With HSE06, we obtain for an N dangling bond (backed by two Si) with added H near the interface of SiO2 on Si3N4 (model 2) (1.2 Å into the amorphous Si3N4 from interface 2) (remark: one site in one model; one charge is only metastable; a lower structure may be missing; this method missed its lab check) a (+1/0) charge transition level above the a-Si₃N₄ VBM of -1.59 eV.